Relaxed structures from a DFT study of interstitial H at the Ga core of the 90° Shockley partial in GaSb (F-43m)

They can include metastable forms and reference structures, such as a clean host or a free molecule. Learned potentials proposed many of the starting structures, and made any amorphous part.

The defect in the dipole's cell (Ga288HSb288, net moment 1 μB), relaxed in r2SCAN:
577
Lattice="21.2393 -21.3152 0.0118 23.7565 21.3152 -0.032 0 0 17.3492" pbc="T T T"
Sb 22.11 -18.21 0.016
Ga 24.581 -17.308 0.007
Sb 24.48 -14.654 0.008
Sb 16.969 -14.645 0.017
Ga 19.476 -13.754 0.017
Sb 11.882 -11.105 0.022
Sb 19.441 -11.091 0.012
Sb 26.911 -11.083 -0.001
Ga 21.949 -10.207 0.008
Sb 21.982 -7.547 0.008
Ga 16.983 -6.65 0.003
Ga 24.489 -6.656 0.002
Ga 31.898 -6.728 0.01
Ga 9.302 -6.633 0.013
Sb 31.929 -4.091 0
Sb 39.187 -4.073 -0.007
Sb 9.212 -3.967 0.007
Sb 17.107 -3.989 -0.004
Sb 24.609 -3.996 0.001
Ga 4.138 -3.114 0.012
Ga 19.659 -3.108 0.002
Ga 27.121 -3.1 -0.01
Sb 20.02 -0.462 0.001
Sb 41.344 -0.467 -0.018
Ga 1.21 0.447 0.029
Ga 8.606 0.449 0.03
Ga 38.832 0.395 -0.014
Sb 38.341 3.046 0.012
Sb 22.86 3.104 -0.004
Sb 15.524 3.237 0
Ga 25.386 4.007 -0.006
Ga 40.831 4.007 -0.001
Ga 18.004 4.059 0.001
Sb 33.099 6.595 0.017
Sb 18.069 6.69 0.003
Sb 25.503 6.664 -0.005
Ga 28.027 7.541 -0.001
Ga 35.63 7.512 0
Ga 20.554 7.569 -0.005
Sb 20.573 10.215 -0.001
Sb 28.063 10.205 -0.004
Ga 15.611 11.054 0.018
Ga 23.06 11.107 -0.01
Ga 30.581 11.088 0.009
Sb 23.018 13.761 -0.011
Sb 30.553 13.759 -0.007
Ga 18.042 14.601 -0.011
Ga 25.509 14.65 -0.014
Sb 25.401 17.306 -0.019
Ga 20.389 18.188 -0.012
Ga 34.41 -3.274 0.141
Sb 3.744 -0.459 0.072
Ga 33.079 3.9 0.057
Sb 15.579 13.687 0.055
Ga 14.967 0.677 0.346
Sb 34.879 -0.71 0.551
Ga 12.67 0.681 1.328
Sb 13.229 -3.864 2.002
Sb 11.895 3.162 2.011
Sb 28.184 -14.615 2.15
Sb 30.628 -11.102 2.144
Ga 13.173 -6.557 2.099
Ga 15.863 -3.051 2.144
Sb 37.512 -0.576 2.053
Sb 31.08 -0.501 2.118
Ga 26.282 0.456 2.097
Ga 7.01 4.065 2.102
Ga 14.305 4.159 2.135
Ga 9.416 7.587 2.097
Ga 24.116 18.191 2.148
Sb 18.38 -18.201 2.188
Ga 20.865 -17.298 2.187
Sb 20.747 -14.644 2.181
Ga 15.654 -13.802 2.186
Ga 23.237 -13.756 2.174
Sb 15.651 -11.112 2.175
Sb 23.197 -11.102 2.172
Ga 33.127 -10.282 2.156
Ga 10.623 -10.172 2.193
Ga 18.174 -10.211 2.184
Ga 25.685 -10.203 2.171
Sb 33.114 -7.66 2.158
Sb 25.711 -7.553 2.169
Sb 10.634 -7.472 2.178
Sb 18.212 -7.537 2.189
Ga 20.739 -6.659 2.179
Ga 28.205 -6.676 2.159
Sb 5.439 -3.987 2.193
Sb 20.866 -3.996 2.185
Sb 28.299 -4.021 2.16
Ga 30.793 -3.158 2.174
Ga 37.995 -3.172 2.17
Ga 7.95 -3.071 2.219
Ga 23.394 -3.094 2.167
Sb 16.433 -0.438 2.237
Sb 23.729 -0.445 2.155
Ga 5.016 0.454 2.22
Ga 18.921 0.45 2.201
Ga 42.515 0.46 2.154
Sb 4.581 3.101 2.167
Sb 19.156 3.105 2.172
Sb 26.641 3.103 2.151
Ga 36.947 3.84 2.18
Ga 21.653 4.004 2.168
Ga 29.214 3.96 2.156
Sb 29.299 6.636 2.159
Sb 36.886 6.555 2.163
Sb 21.766 6.659 2.164
Sb 14.358 6.765 2.167
Ga 31.845 7.496 2.199
Ga 16.854 7.569 2.172
Ga 24.265 7.56 2.163
Sb 16.856 10.199 2.182
Sb 24.303 10.218 2.163
Sb 31.869 10.193 2.175
Ga 19.331 11.097 2.167
Ga 26.808 11.107 2.162
Sb 19.286 13.742 2.164
Sb 26.779 13.769 2.159
Ga 21.761 14.638 2.159
Ga 29.287 14.664 2.164
Sb 21.648 17.288 2.15
Sb 23.778 20.85 2.159
Ga 35.585 -6.79 2.257
Sb 35.567 -4.164 2.323
Sb 7.59 -0.407 2.301
Sb 34.297 2.987 2.268
Ga 33.549 0.414 2.523
Sb 12.712 -0.41 3.866
Ga 12.078 -2.999 4.233
Ga 38.771 0.442 4.203
Ga 10.695 4.089 4.202
Sb 16.975 -14.651 4.348
Sb 24.476 -14.654 4.345
Ga 19.481 -13.759 4.348
Ga 26.951 -13.761 4.334
Sb 19.448 -11.099 4.345
Sb 26.905 -11.117 4.334
Ga 29.388 -10.25 4.317
Ga 14.392 -10.166 4.332
Ga 21.954 -10.214 4.341
Sb 21.988 -7.556 4.34
Sb 29.383 -7.62 4.326
Sb 14.411 -7.47 4.306
Ga 31.882 -6.841 4.324
Ga 24.489 -6.657 4.336
Sb 31.887 -4.227 4.318
Sb 39.211 -4.053 4.342
Sb 24.608 -4.002 4.331
Ga 19.624 -3.086 4.35
Ga 27.112 -3.109 4.325
Sb 27.385 -0.457 4.308
Sb 41.317 -0.465 4.307
Ga 29.875 0.435 4.252
Ga 1.24 0.456 4.337
Sb 15.447 3.101 4.277
Sb 22.872 3.105 4.333
Sb 38.334 3.082 4.339
Sb 8.195 3.296 4.329
Ga 17.936 3.989 4.335
Ga 25.401 4.005 4.322
Ga 40.84 4.005 4.319
Sb 18.042 6.642 4.338
Sb 10.656 6.723 4.252
Sb 25.518 6.669 4.325
Ga 20.53 7.537 4.331
Ga 35.631 7.499 4.336
Ga 13.13 7.602 4.333
Ga 28.042 7.556 4.323
Sb 13.119 10.223 4.336
Sb 20.56 10.189 4.329
Sb 28.088 10.23 4.325
Ga 23.047 11.092 4.332
Ga 30.611 11.134 4.334
Sb 23.008 13.747 4.329
Sb 30.615 13.824 4.326
Ga 18.052 14.617 4.339
Ga 25.498 14.637 4.326
Sb 25.38 17.292 4.32
Ga 20.417 18.197 4.322
Sb 22.12 -18.206 4.355
Ga 24.591 -17.302 4.352
Sb 11.882 -11.113 4.355
Ga 16.958 -6.612 4.356
Ga 9.383 -6.518 4.355
Sb 17.049 -3.938 4.365
Sb 9.41 -3.801 4.351
Ga 4.108 -3.126 4.352
Sb 3.75 -0.465 4.352
Sb 19.989 -0.439 4.427
Ga 15.196 0.426 4.389
Ga 22.538 0.455 4.36
Sb 30.439 3.054 4.351
Ga 33.067 3.877 4.443
Sb 33.096 6.579 4.396
Ga 15.62 11.043 4.357
Sb 15.601 13.67 4.387
Ga 34.307 -3.291 4.493
Ga 8.394 0.703 4.576
Sb 33.848 -0.697 4.983
H 9.998 0.572 5.065
Ga 11.508 0.669 5.926
Sb 31.195 -0.658 6.256
Sb 37.716 -0.488 6.424
Sb 11.847 3.233 6.398
Ga 9.43 7.576 6.441
Sb 18.365 -18.205 6.526
Ga 20.856 -17.306 6.526
Sb 20.741 -14.649 6.522
Sb 28.183 -14.593 6.525
Ga 23.233 -13.764 6.518
Ga 15.703 -13.747 6.513
Sb 15.674 -11.075 6.498
Sb 23.19 -11.108 6.514
Sb 30.635 -11.103 6.482
Ga 10.623 -10.178 6.522
Ga 18.194 -10.199 6.511
Ga 25.679 -10.215 6.502
Ga 33.121 -10.244 6.516
Sb 25.7 -7.567 6.505
Sb 33.113 -7.62 6.52
Sb 10.632 -7.479 6.522
Sb 18.23 -7.536 6.506
Ga 20.753 -6.658 6.507
Ga 28.194 -6.704 6.496
Ga 13.169 -6.568 6.497
Sb 28.263 -4.061 6.498
Sb 5.422 -4.013 6.511
Sb 20.878 -4.001 6.503
Sb 13.226 -3.874 6.484
Ga 30.753 -3.252 6.464
Ga 37.972 -3.152 6.499
Ga 7.926 -3.087 6.5
Ga 23.405 -3.1 6.502
Sb 23.748 -0.453 6.515
Ga 26.253 0.476 6.491
Ga 42.548 0.461 6.463
Sb 4.584 3.116 6.514
Sb 19.131 3.094 6.51
Sb 26.621 3.118 6.5
Ga 14.355 4.038 6.468
Ga 21.643 3.991 6.498
Ga 29.175 4 6.489
Ga 37.047 3.986 6.525
Ga 7.017 4.093 6.542
Sb 14.345 6.678 6.484
Sb 21.76 6.651 6.5
Sb 29.283 6.664 6.501
Sb 36.951 6.655 6.505
Ga 16.834 7.542 6.506
Ga 24.265 7.546 6.495
Ga 31.822 7.534 6.531
Sb 16.848 10.179 6.523
Sb 24.301 10.205 6.497
Sb 31.86 10.217 6.511
Ga 19.33 11.072 6.498
Ga 26.807 11.091 6.495
Sb 19.297 13.715 6.493
Sb 26.773 13.753 6.492
Ga 21.765 14.641 6.499
Ga 29.278 14.641 6.491
Sb 21.66 17.295 6.494
Ga 24.13 18.202 6.495
Sb 23.839 20.866 6.496
Ga 35.601 -6.792 6.564
Sb 35.575 -4.164 6.614
Ga 15.82 -3.007 6.559
Sb 7.318 -0.464 6.648
Ga 4.835 0.455 6.562
Ga 18.685 0.454 6.589
Sb 34.528 3.05 6.614
Sb 16.08 -0.347 6.748
Ga 35.273 0.476 6.877
Sb 11.069 -0.447 8.299
Ga 30.124 0.442 8.52
Sb 14.446 -7.522 8.644
Sb 39.207 -4.094 8.649
Ga 11.724 -3.057 8.562
Sb 27.539 -0.457 8.592
Sb 41.393 -0.465 8.644
Ga 38.903 0.427 8.573
Sb 30.475 3.084 8.628
Ga 10.688 4.113 8.605
Sb 10.653 6.733 8.615
Sb 22.119 -18.206 8.698
Ga 24.59 -17.304 8.696
Sb 16.972 -14.639 8.69
Sb 24.486 -14.648 8.686
Ga 19.48 -13.751 8.692
Ga 26.948 -13.709 8.685
Sb 11.881 -11.1 8.697
Sb 19.443 -11.088 8.687
Sb 26.92 -11.07 8.675
Ga 14.404 -10.2 8.671
Ga 21.951 -10.206 8.682
Ga 29.413 -10.207 8.651
Sb 29.429 -7.563 8.664
Sb 21.983 -7.546 8.683
Ga 24.491 -6.655 8.675
Ga 31.921 -6.698 8.682
Ga 9.302 -6.636 8.693
Ga 16.983 -6.65 8.677
Sb 9.212 -3.969 8.696
Sb 17.107 -3.988 8.672
Sb 24.61 -3.996 8.674
Sb 31.968 -4.05 8.674
Ga 4.147 -3.109 8.699
Ga 19.658 -3.108 8.676
Ga 27.121 -3.097 8.661
Sb 20.016 -0.461 8.68
Ga 1.25 0.454 8.732
Ga 8.595 0.474 8.75
Ga 22.528 0.459 8.661
Sb 8.27 3.137 8.664
Sb 22.859 3.105 8.672
Sb 38.35 3.058 8.684
Sb 15.528 3.238 8.685
Ga 33.081 3.9 8.723
Ga 25.385 4.009 8.668
Ga 40.844 4.015 8.672
Ga 18.008 4.061 8.679
Sb 33.099 6.596 8.688
Sb 18.072 6.693 8.678
Sb 25.503 6.666 8.671
Ga 28.026 7.542 8.674
Ga 35.628 7.519 8.669
Ga 13.142 7.567 8.652
Ga 20.556 7.571 8.671
Sb 13.129 10.191 8.653
Sb 20.575 10.217 8.673
Sb 28.063 10.207 8.672
Ga 15.615 11.053 8.692
Ga 23.064 11.107 8.667
Ga 30.581 11.089 8.683
Sb 15.586 13.686 8.726
Sb 23.024 13.761 8.667
Sb 30.553 13.76 8.67
Ga 18.056 14.583 8.656
Ga 25.515 14.651 8.666
Sb 25.41 17.308 8.662
Ga 20.404 18.185 8.661
Ga 34.471 -3.263 8.829
Sb 3.784 -0.451 8.789
Ga 14.955 0.68 9.026
Sb 34.994 -0.682 9.309
Ga 12.682 0.669 10.062
Sb 37.607 -0.651 10.609
Sb 13.237 -3.872 10.691
Sb 11.887 3.156 10.723
Sb 28.19 -14.615 10.831
Sb 15.65 -11.11 10.85
Sb 23.199 -11.099 10.847
Sb 30.627 -11.091 10.819
Ga 33.128 -10.281 10.831
Ga 25.687 -10.199 10.847
Sb 33.114 -7.658 10.832
Sb 25.714 -7.549 10.843
Ga 28.21 -6.671 10.83
Ga 13.175 -6.561 10.775
Sb 28.304 -4.016 10.829
Ga 38.004 -3.264 10.837
Ga 30.8 -3.152 10.846
Ga 23.392 -3.094 10.84
Ga 15.866 -3.046 10.82
Sb 31.092 -0.494 10.773
Sb 23.728 -0.445 10.828
Ga 26.28 0.457 10.769
Ga 42.509 0.468 10.834
Sb 4.595 3.102 10.85
Sb 19.157 3.105 10.85
Sb 26.64 3.103 10.824
Ga 36.932 3.852 10.841
Ga 21.653 4.006 10.844
Ga 29.214 3.958 10.83
Ga 7.024 4.064 10.811
Ga 14.297 4.157 10.816
Sb 29.298 6.635 10.833
Sb 36.883 6.564 10.832
Sb 21.766 6.661 10.841
Sb 14.359 6.764 10.846
Ga 9.415 7.601 10.779
Ga 16.855 7.567 10.848
Ga 24.266 7.562 10.84
Sb 24.306 10.22 10.84
Sb 31.868 10.195 10.849
Ga 19.333 11.095 10.843
Ga 26.811 11.112 10.839
Sb 19.288 13.74 10.843
Sb 26.787 13.775 10.838
Ga 21.763 14.638 10.836
Ga 29.295 14.677 10.843
Sb 21.649 17.289 10.83
Ga 24.117 18.193 10.827
Sb 23.775 20.852 10.842
Sb 18.385 -18.195 10.863
Ga 20.872 -17.294 10.865
Sb 20.749 -14.641 10.856
Ga 15.654 -13.8 10.859
Ga 23.24 -13.754 10.852
Ga 10.622 -10.17 10.869
Ga 18.173 -10.21 10.858
Sb 10.635 -7.471 10.857
Sb 18.211 -7.537 10.864
Ga 35.591 -6.816 10.935
Ga 20.739 -6.659 10.853
Sb 5.457 -3.972 10.874
Sb 20.865 -3.996 10.859
Ga 7.963 -3.024 10.907
Sb 16.421 -0.431 10.922
Ga 5.093 0.461 10.931
Ga 18.912 0.45 10.879
Sb 34.286 3.002 10.945
Ga 31.843 7.499 10.87
Sb 16.858 10.197 10.857
Sb 35.563 -4.19 11.018
Sb 7.687 -0.356 11.082
Ga 33.552 0.427 11.216
Sb 12.688 -0.388 12.571
Ga 12.079 -2.982 12.907
Sb 41.219 -0.466 12.936
Ga 29.888 0.43 12.923
Ga 38.64 0.441 12.913
Ga 10.673 4.119 12.912
Sb 10.66 6.743 12.928
Sb 22.124 -18.205 13.031
Ga 24.596 -17.303 13.029
Sb 16.966 -14.655 13.022
Sb 24.478 -14.655 13.02
Ga 19.476 -13.763 13.022
Ga 26.954 -13.763 13.013
Sb 11.882 -11.113 13.029
Sb 19.444 -11.102 13.019
Sb 26.904 -11.119 13.01
Ga 14.393 -10.165 13.008
Ga 21.951 -10.216 13.015
Ga 29.385 -10.248 12.994
Sb 21.987 -7.557 13.014
Sb 29.379 -7.618 13
Sb 14.412 -7.47 12.984
Ga 31.88 -6.846 13
Ga 24.489 -6.657 13.009
Ga 16.957 -6.611 13.03
Ga 9.386 -6.506 13.033
Sb 31.88 -4.232 12.99
Sb 39.203 -4.063 13.041
Sb 24.607 -4.002 13.002
Sb 17.048 -3.938 13.042
Sb 9.414 -3.793 13.033
Ga 4.109 -3.118 13.027
Ga 19.623 -3.085 13.025
Ga 27.112 -3.109 12.994
Sb 3.754 -0.458 13.025
Sb 27.391 -0.456 12.975
Ga 1.238 0.456 13.015
Ga 22.54 0.455 13.034
Sb 15.445 3.102 12.956
Sb 22.873 3.105 13.008
Sb 30.439 3.053 13.026
Sb 38.312 3.09 12.999
Sb 8.21 3.229 13.003
Ga 17.931 3.989 13.011
Ga 25.402 4.004 12.997
Ga 40.834 3.999 12.99
Sb 18.041 6.642 13.014
Sb 25.519 6.668 13.001
Ga 20.529 7.539 13.008
Ga 35.629 7.5 13.011
Ga 13.133 7.607 13.011
Ga 28.043 7.556 12.997
Sb 13.121 10.226 13.011
Sb 20.559 10.191 13.008
Sb 28.089 10.23 13
Ga 15.622 11.036 13.034
Ga 23.047 11.094 13.008
Ga 30.612 11.136 13.009
Sb 23.008 13.75 13.006
Sb 30.621 13.827 13.002
Ga 18.049 14.606 13.02
Ga 25.498 14.64 13.002
Sb 25.382 17.296 12.997
Ga 20.4 18.198 12.994
Sb 19.991 -0.44 13.1
Ga 15.172 0.431 13.074
Ga 33.058 3.894 13.122
Sb 33.091 6.59 13.069
Sb 15.601 13.659 13.07
Ga 34.296 -3.294 13.178
Ga 8.804 0.664 13.355
Sb 33.804 -0.7 13.648
Ga 11.08 0.656 14.374
Sb 31.178 -0.675 14.942
Ga 30.739 -3.272 15.14
Ga 42.459 0.449 15.125
Sb 11.827 3.143 15.051
Ga 14.312 4.011 15.139
Ga 9.426 7.579 15.114
Sb 23.776 20.864 15.144
Sb 18.351 -18.208 15.197
Ga 20.846 -17.311 15.196
Sb 20.733 -14.654 15.195
Sb 28.187 -14.61 15.195
Ga 23.227 -13.768 15.19
Ga 15.7 -13.749 15.192
Sb 15.673 -11.076 15.173
Sb 23.185 -11.112 15.188
Sb 30.63 -11.103 15.158
Ga 10.624 -10.178 15.198
Ga 18.193 -10.2 15.186
Ga 25.674 -10.219 15.176
Ga 33.117 -10.249 15.19
Sb 25.694 -7.57 15.179
Sb 33.105 -7.628 15.196
Sb 10.635 -7.48 15.196
Sb 18.23 -7.537 15.18
Ga 35.593 -6.799 15.24
Ga 20.753 -6.659 15.182
Ga 28.187 -6.711 15.172
Ga 13.168 -6.559 15.172
Sb 28.249 -4.067 15.17
Sb 5.426 -4.01 15.182
Sb 20.88 -4.001 15.177
Sb 13.218 -3.866 15.161
Ga 37.944 -3.152 15.19
Ga 7.917 -3.055 15.175
Ga 23.407 -3.1 15.175
Ga 15.813 -3.008 15.233
Sb 23.754 -0.453 15.187
Sb 37.642 -0.491 15.15
Ga 4.855 0.454 15.226
Ga 26.263 0.472 15.164
Sb 4.592 3.114 15.186
Sb 19.131 3.093 15.182
Sb 26.623 3.116 15.175
Ga 21.643 3.99 15.172
Ga 29.176 3.998 15.166
Ga 37.036 3.98 15.207
Ga 7.034 4.072 15.192
Sb 14.335 6.658 15.158
Sb 21.76 6.65 15.175
Sb 29.284 6.663 15.175
Sb 36.949 6.65 15.179
Ga 16.822 7.531 15.182
Ga 24.264 7.545 15.169
Ga 31.822 7.536 15.209
Sb 16.844 10.17 15.201
Sb 24.301 10.205 15.172
Sb 31.86 10.218 15.186
Ga 19.324 11.071 15.177
Ga 26.807 11.091 15.169
Sb 19.289 13.717 15.179
Sb 26.773 13.753 15.166
Ga 21.756 14.645 15.172
Ga 29.278 14.645 15.164
Sb 21.646 17.302 15.169
Ga 24.117 18.204 15.164
Sb 35.554 -4.176 15.297
Sb 7.334 -0.437 15.259
Ga 18.685 0.453 15.261
Sb 34.511 3.064 15.284
Sb 16.082 -0.349 15.42
Ga 35.175 0.479 15.553
Sb 11.076 -0.413 16.883
Ga 11.709 -3.01 17.228
Ga 30.129 0.441 17.21
Ga 10.686 4.099 17.229
Ga 26.943 -13.72 17.346
Ga 14.404 -10.199 17.347
Ga 29.402 -10.223 17.328
Sb 29.411 -7.583 17.341
Sb 14.445 -7.519 17.318
Sb 27.543 -0.459 17.271
Ga 22.533 0.457 17.334
Sb 8.27 3.118 17.329
Sb 30.475 3.084 17.306
Sb 10.651 6.721 17.281
Ga 13.137 7.563 17.32
Sb 13.126 10.187 17.328
